Simulation summary

otherwise H-terminated Si(001)-2×1, band of the bend of SiH bonded to Ge and two Si (2 modes per cell) at the reacting site after the step Ge2H6(g) → Ge2H5* + H* (at the two atoms of one dimer (bare Si and bare Ge)), computational cell 2.4 nm² in area | rev-vdW-DF2 (remark: the product may have lower forms) | intensity-weighted ⟨ν̃_harm⟩: 598 cm^-1
bare Mo(110), band of the C-H stretch of CH3 bonded to Mo and Si (the higher in wavenumber of 2 such; 2 modes per cell) at the reacting site before the step Cl* + SiMe3* → SiMe3Cl (earlier: SiMe3Cl dissociates at its bond to Cl), 1.1 nm² cell | r²SCAN+rVV10 (remark: such values missed their lab check in r2SCAN+rVV10) | intensity-weighted ⟨ν̃_harm⟩: 3030 cm^-1 | ν$_{anh}$ (Morse estimate): 2899 cm^-1 | harmonic frequency with H replaced by D: 2198 cm^-1
(101) surface of α-cristobalite SiO$_{2}$ with 4.9 Q³ silanols/nm², band of the O-H stretch of OH bonded to Hf and Si (one mode per cell) at the reacting site before the step Hf-O-H* + ZnEt2 → Hf-O-ZnEt* + C2H6 (earlier: HfCl4 binds at O-H and loses Cl as HCl, then H2O replaces the grafted group's Cl with OH, releasing HCl (three times)), computational cell 1.6 nm² in area | rev-vdW-DF2 (remark: such values missed their lab check in r2SCAN+rVV10) | ω$_{harm}$: 3574 cm^-1
hydroxylated (0001) surface of α-Al$_{2}$O$_{3}$ at a bridging OH coverage of 15.3 nm⁻², band of the bend of CH bonded to two C (the 7th highest in wavenumber of 9 such; one mode per cell) at the reacting site after the step O-H* + SiPh(OMe)3 → O-SiPh(OMe)2* + MeOH, computational cell 1.4 nm² in area | rev-vdW-DF2 (remark: such values missed their lab check in r2SCAN+rVV10; the product may have lower forms) | ω$_{harm}$: 846 cm^-1